Computed values

Task: estimate the r²SCAN result for a Si dopant on a Ge site (Si_Ge) (site 1 of 2) in tetragonal ordered La₄Ge₂.₅Sn₀.₅ (I-4) (1/10 substitution).
Answer: DOS near EF (about ±0.4 eV) 0.415 states/eV per atom